{"formula": "low-density amorphous InGaZnO4 (5.24 g/cm³)", "case": "Ga atom (bonded to 4 O at 1.82 to 1.92 Å), sample 4, generated by quenching, no defect introduced", "xc": "LAK on r2SCAN geometries", "remark": "such values missed their lab check; a learned potential made the glass", "C_Q (e²qQ/h) of ⁷¹Ga [MHz]": 21.4}